Task: estimate the PET-OMAD-S (machine-learned potential) result for MoV2B6 (P6/mmm).
Answer: formation enthalpy -0.63 eV per atom